First-principles data

Ba2FeNbO6 (barium ferroniobate) [P4/mmm, no. 123], (001) in-plane biaxial strain of +3%; DFT (LDA) (remark: not the ground state); DOS near EF (about ±0.2 eV) 0.310 states/eV per atom; electron spin polarization in an energy window around EF -34.62 %; largest single-site spin moment (m_max) 3.136 μ_B
HfZrO4 [P-4m2], +1.5% biaxial strain in the (001) plane, other dimensions held; DFT (LDA); mean nearest-neighbour distance 2.075 Å; shortest center-to-vertex distance in the Hf coordination polyhedron 2.069 Å; longest center-to-vertex distance in the Hf coordination polyhedron 2.344 Å
TiBiFe2O6 [R3, no. 146], +2.4% strain along [1-100], no Poisson relaxation; DFT-PBEsol (remark: not the ground state); mean nearest-neighbour distance 1.983 Å; shortest center-to-vertex distance in the Fe coordination polyhedron 1.949 Å
MoCr2Sn6 [C222, no. 21]; SevenNet-l3i5 (machine-learned potential); atomic volume 20.6 A^3/atom